Computed values

Task: estimate the r2SCAN+rVV10 result for La4IrNSe2 in P2/m.
Answer: mean interband ε2 from 800 to 2500 nm 8.5

Task: estimate the DFT-HSE06 result for Ba$_{2}$GaLiSe$_{4}$ in P2$_{1}$/m.
Answer: calculated band gap 2.6 eV